According to rev-vdW-DF2, a 5-layer stack of BN in Ab Ca Ac Cb Bc stacking (stacking listed bottom to top, anions in uppercase) (remark: not checked against measurements; this method probably binds layers somewhat too strongly) has a binding energy per interface between layers of 21.24 meV/Å^2.